Calculated properties

r²SCAN+rVV10 gives MnSeS in R3m (at 300 K) a v_median of heat carriers along the axis of smallest κ of 1.4 km/s and a median phonon lifetime (heat-carrying modes, minimum-κ direction) of 39 ps.
r2SCAN meta-GGA gives Sr2CuO2Cl in R-3m, No. 166 (at T = 300 K) a κL ∥ a (within one 100 nm grain) of 3.8 W/m·K, a κL along b in a single 100 nm grain of 3.8 W/m·K and a c-axis lattice thermal conductivity of a single 100 nm grain of 2.9 W/m·K.
r²SCAN+U+rVV10 gives CoTeO4 in P2/m, No. 10 (at T = 600 K) a frequency ω at which the normalized cumulative κL of 100 nm grains reaches 50% of 103 cm-1 and a frequency ω at which the normalized cumulative κL of 100 nm grains reaches 90% of 348 cm-1.
r²SCAN+rVV10 and r²SCAN predicts that ZnInAsTe in R3m, No. 160 (remark: signs depend on the cell's orientation) has a piezoelectric stress coefficient e15 of 0.04 C/m², a piezoelectric stress coefficient e22 of 0.04 C/m², a piezoelectric stress coefficient e31 of -0.02 C/m² and a piezoelectric stress coefficient e33 of -0.09 C/m².
r2SCAN meta-GGA gives BeCdSi2As4 in I-4, No. 82 a highest phonon frequency ω_max of 478 cm-1, a zone-center wavenumber νLO of the highest longitudinal mode of 478 cm-1, a first moment of the normalized phonon density of states of 242 cm-1, a θD (from mean phonon frequency) of 463 K, a maximum phonon gap of 100 cm-1 and a zero-point energy of 44.9 meV atom⁻¹.
r²SCAN with spin–orbit coupling gives electrons in Cs2MgH4 in I4/mmm a Seebeck coefficient at 600 K and a carrier concentration of 1e+18 cm⁻³ of -622 uV/K, a Seebeck coefficient at 600 K and a carrier concentration of 1e+19 cm⁻³ of -424 uV/K, a Seebeck coefficient at 600 K and a carrier concentration of 1e+20 cm⁻³ of -237 uV/K and a Seebeck coefficient at 600 K and a carrier concentration of 1e+21 cm⁻³ of -99 uV/K.
HSE06 with spin–orbit coupling gives p-type conduction in Ta3Ga2 in P4/mbm, No. 127 a Seebeck coefficient at 600 K and a carrier concentration of 1e+18 cm⁻³ of 15 uV/K, a Seebeck coefficient at 600 K and a carrier concentration of 1e+19 cm⁻³ of 15 uV/K, a Seebeck coefficient at 600 K and a carrier concentration of 1e+20 cm⁻³ of 15 uV/K and a Seebeck coefficient at 600 K and a carrier concentration of 1e+21 cm⁻³ of 13 uV/K.
DFT (PBEsol) gives Sr2CoOsO6 in I4/m, No. 87 a current-weighted average electron MFP ⟨ℓ⟩ at room temperature of 2.9 nm and a magnitude of the current spin polarization of 0.0 %.
r²SCAN+rVV10 predicts that TaNSe in R-3m, No. 166 (at T = 300 K) has a κph of 23 W/m·K, a lattice thermal conductivity κl in the absence of isotopic disorder of 24 W/m·K, a lattice thermal conductivity including grain-boundary scattering (100 nm grains) of 12 W/m·K, a phonon thermal diffusivity Dph of 11 mm²/s, a CV per unit volume of 2.06 MJ/(m³ K) and a heat-capacity-weighted relative anharmonic linewidth (% of phonon frequency) of 0.59.
HSE06 with spin–orbit coupling gives BaAu2SiSe3S in P1 a thermoelectric power of the undoped crystal at 900 K of -156 uV/K.
r²SCAN with spin–orbit coupling gives p-type conduction in CaBeB2O5 in P21/c, No. 14 (remark: The holes are so heavy that they may hop rather than move in bands, which the calculation assumes) a Seebeck coefficient at room temperature and a carrier concentration of 1e+18 cm⁻³ of 758 uV/K, a Seebeck coefficient at room temperature and a carrier concentration of 1e+19 cm⁻³ of 560 uV/K, a Seebeck coefficient at room temperature and a carrier concentration of 1e+20 cm⁻³ of 362 uV/K and a Seebeck coefficient at room temperature and a carrier concentration of 1e+21 cm⁻³ of 169 uV/K.
r²SCAN+U and HSE06 gives Li3CrO4 in P212121, No. 19 (remark: signs depend on the cell's orientation) a piezoelectric stress coefficient e14 of 0.08 C/m², a piezoelectric stress coefficient e25 of -0.07 C/m² and a piezoelectric stress coefficient e36 of -0.06 C/m².